{"formula": "C8H16", "sg": "P21/c", "xc": "r²SCAN+rVV10 shifted to the HSE06 gap", "absorption threshold for vertical transitions at α = 1 μm⁻¹ [eV]": 7.91, "calculated absorption edge offset above E_g [eV]": 0.07, "absorption threshold for vertical transitions at α = 10 μm⁻¹ [eV]": 8.20, "direct optical absorption coefficient α at λ = 589 nm [per μm]": 0.00, "limiting efficiency of a 0.5-micrometre-thick solar cell based on the direct absorption spectrum [%]": 0.0}
{"formula": "BaBr4H2", "sg": "Fdd2", "xc": "r²SCAN+rVV10 shifted to the HSE06 gap", "n (E ∥ a, λ = 589 nm)": 1.88, "refractive index along the b axis at 589 nm": 1.98, "index of refraction for c-polarized light (589 nm)": 1.75}
{"formula": "CaCl8Co2Cs", "sg": "P-1", "xc": "HSE06 hybrid DFT", "largest unsigned sphere-projected magnetic moment among cobalt sites [Bohr magnetons]": 2.75, "largest unsigned sphere-projected magnetic moment among chlorine sites [Bohr magnetons]": 0.19}
{"formula": "AlS4SrY", "sg": "P2_1/m", "xc": "r2SCAN meta-GGA", "r²SCAN energy gap without spin-orbit interaction [eV]": 2.14}
{"formula": "ErFe2Si2", "sg": "I4/mmm", "xc": "r2SCAN meta-GGA", "ρλ product along the least favorable axis [×10⁻¹⁶ Ω m²]": 25.2, "transport spin polarization P_t [%]": 85}
{"formula": "As3Cd2KMg2", "sg": "R-3m", "xc": "r²SCAN+rVV10", "ratio of bulk to shear moduli (K/G)": 1.53, "longitudinal wave velocity [km s⁻¹]": 4.17, "transverse speed of sound [km s⁻¹]": 2.46, "average sound velocity [km s⁻¹]": 2.73, "T_Debye [K]": 277, "lower limit of lattice thermal conductivity [W/m·K]": 0.59}
{"formula": "BaLa3Mn4O10", "sg": "Cc", "xc": "r²SCAN+U", "nearest-neighbour Mn–O distance [angstrom]": 1.93, "nearest-neighbour La–O distance [angstrom]": 2.30, "nearest-neighbour Ba–O distance [angstrom]": 2.60}
{"formula": "YRhSi3", "sg": "I4mm", "xc": "r2SCAN meta-GGA", "color coordinate L*": 79, "CIE a*": 2, "CIE 1976 b* coordinate": 0.00, "C*": 2}
{"formula": "Cu3O6Sc", "sg": "Cmmm", "xc": "r2SCAN meta-GGA", "hole effective mass along [001] [m_e]": 1.3, "hole effective mass along a [m_e]": 1.8, "effective mass of holes in the b direction [m_e]": 2.7}
{"formula": "Au8CaGa4", "sg": "I4/mmm", "xc": "r2SCAN meta-GGA", "absorption cross section per unit volume of a small sphere in water from 400 to 700 nm [μm²/μm³]": 18, "absorption cross section per unit volume of a small sphere in water from 700 to 1350 nm [μm²/μm³]": 2.9}
{"formula": "PRh6Zn5", "sg": "Immm", "xc": "r2SCAN meta-GGA", "Rh-4d N(E_F) per eV per Rh atom": 0.43, "Zn-3d N(E_F) per eV per Zn atom": 0.012, "P-3p N(E_F) per eV per P atom": 0.14}
{"formula": "Ge6Lu4Os7", "sg": "Im-3m", "xc": "r2SCAN meta-GGA", "Ge 4s PDOS per atom integrated over occupied states": 1.3, "centroid of the occupied Ge 4s PDOS (E_F = 0) [eV]": -9.24, "Ge 4p PDOS per atom integrated over occupied states": 2.9, "centroid of the occupied Ge 4p PDOS (E_F = 0) [eV]": -3.58}
{"formula": "calcium hexaluminate", "sg": "P6_3mc", "xc": "r2SCAN meta-GGA", "average QTAIM charge of Ca [e]": 1.65, "average QTAIM charge of Al [e]": 2.58, "average QTAIM charge of O [e]": -1.72}
{"formula": "InSn2Te4", "sg": "I-42d", "xc": "r²SCAN+rVV10", "11 component of the elastic stiffness tensor in Voigt notation [GPa]": 67.6, "12 component of the elastic stiffness tensor in Voigt notation [GPa]": 9.5, "13 component of the elastic stiffness tensor in Voigt notation [GPa]": 16.7, "33 component of the elastic stiffness tensor in Voigt notation [GPa]": 43.0, "44 component of the elastic stiffness tensor in Voigt notation [GPa]": 13.0, "66 component of the elastic stiffness tensor in Voigt notation [GPa]": 19.8}
{"formula": "Y6AuSb2", "sg": "P-62m", "xc": "r²SCAN+rVV10", "Sb 5p PDOS per atom integrated over occupied states": 3.8, "centroid of the occupied Sb 5p PDOS (E_F = 0) [eV]": -3.26}
{"formula": "Ac2Ga7Mg", "sg": "P-4m2", "xc": "r2SCAN meta-GGA", "Ac-6d N(E_F) per eV per Ac atom": 0.36, "Ac-5f N(E_F) per eV per Ac atom": 0.096, "Ga-4s N(E_F) per eV per Ga atom": 0.055, "Ga-4p N(E_F) per eV per Ga atom": 0.18}
{"formula": "FeGa3Ni2", "sg": "P4/mmm", "xc": "r2SCAN meta-GGA", "largest sphere-integrated spin magnetic moment [Bohr magnetons]": 2.58}
{"formula": "Sr3P2F", "sg": "C2/c", "xc": "r²SCAN+rVV10", "atomic volume [Å³/atom]": 26.2}
{"formula": "In7Np", "sg": "Fm-3m", "xc": "r2SCAN meta-GGA", "ω_p [eV]": 5.02, "root mean square (RMS) electron velocity on the Fermi surface [×10⁵ m/s]": 7.01, "λ × ρ_0 [×10⁻¹⁶ Ω m²]": 15.2}
{"formula": "NiPt3Ge", "sg": "Pnma", "xc": "r2SCAN meta-GGA", "⟨V_Bader⟩(Ni) [Å^3]": 10.0, "⟨V_Bader⟩(Pt) [Å^3]": 17.0, "⟨V_Bader⟩(Ge) [Å^3]": 11.3}
{"formula": "NiY2Zn2", "sg": "C2/m", "xc": "r2SCAN meta-GGA", "reflectivity (450 nm) [%]": 52, "reflectivity (550 nm) [%]": 57, "reflectivity (633 nm) [%]": 60, "reflectivity (650 nm) [%]": 61}
{"formula": "Sr2Pt4Zn3Ga", "sg": "P-4m2", "xc": "r2SCAN meta-GGA", "Sr-4d N(E_F) per eV per Sr atom": 0.39, "Pt-5d N(E_F) per eV per Pt atom": 0.20, "Zn-3d N(E_F) per eV per Zn atom": 0.008, "Ga-4s N(E_F) per eV per Ga atom": 0.072, "Ga-4p N(E_F) per eV per Ga atom": 0.66}
{"formula": "C12H14FeN2O2S2", "sg": "P-1", "xc": "r²SCAN+rVV10 shifted to the HSE06 gap", "absorption threshold for vertical transitions at α = 1 μm⁻¹ [eV]": 3.51, "calculated absorption edge offset above E_g [eV]": 0.30, "absorption threshold for vertical transitions at α = 10 μm⁻¹ [eV]": 4.53, "direct optical absorption coefficient α at λ = 589 nm [per μm]": 0.00, "limiting efficiency of a 0.5-micrometre-thick solar cell based on the direct absorption spectrum [%]": 1.8}
{"formula": "CNiTi3", "sg": "Cmcm", "xc": "r2SCAN meta-GGA", "Ti 3d PDOS per atom integrated over occupied states": 2.8, "centroid of the occupied Ti 3d PDOS (E_F = 0) [eV]": -1.87, "Ni 3d PDOS per atom integrated over occupied states": 8.8, "centroid of the occupied Ni 3d PDOS (E_F = 0) [eV]": -2.40, "C 2p PDOS per atom integrated over occupied states": 3.4, "centroid of the occupied C 2p PDOS (E_F = 0) [eV]": -3.29}
{"formula": "As3Sn4", "sg": "R-3m", "xc": "r²SCAN+rVV10", "color coordinate L*": 90, "CIE a*": -1, "CIE 1976 b* coordinate": -1, "C*": 2}
{"formula": "IrSSb", "sg": "P2_1/c", "xc": "r2SCAN meta-GGA", "electron effective mass for density of states calculations [m_e]": 1.4, "N_c at 300 K [cm⁻³]": 4.3e+19, "energy separation between the two lowest conduction bands [eV]": 0.00, "hole effective mass [m_e]": 0.45, "density of states effective mass of holes [m_e]": 0.74, "hole effective density of states (Nv) at 300 K [cm⁻³]": 1.6e+19}
{"formula": "Cu2P3Y2", "sg": "C2/m", "xc": "r2SCAN meta-GGA", "⟨V_Bader⟩(Y) [Å^3]": 14.7, "⟨V_Bader⟩(Cu) [Å^3]": 13.2, "⟨V_Bader⟩(P) [Å^3]": 23.3}
{"formula": "TiVRu2", "sg": "P4/mmm", "xc": "r2SCAN meta-GGA", "atomic volume [Å³/atom]": 13.9}
{"formula": "BaBi3In3", "sg": "R-3", "xc": "r²SCAN+rVV10", "enthalpy of formation [eV atom⁻¹]": -0.33}
{"formula": "ClFHK", "sg": "Ima2", "xc": "r²SCAN shifted to the HSE06 gap", "n (E ∥ a, λ = 589 nm)": 1.48, "refractive index along the b axis at 589 nm": 1.51, "index of refraction for c-polarized light (589 nm)": 1.53}
{"formula": "CuNiZn2", "sg": "P4/mmm", "xc": "r2SCAN meta-GGA", "real permittivity ε′ at 633 nm": -11, "ε″(633 nm)": 10}
{"formula": "NiAs-type nickel monoantimonide", "xc": "r2SCAN meta-GGA", "d_NN(Ni–Ni) [angstrom]": 2.56, "nearest-neighbour Ni–Sb distance [angstrom]": 2.61}